Calculated properties

r2SCAN meta-GGA predicts that Al6PAs4Sb (space group Pmm2) has a volume of 23.5 Å³ per atom.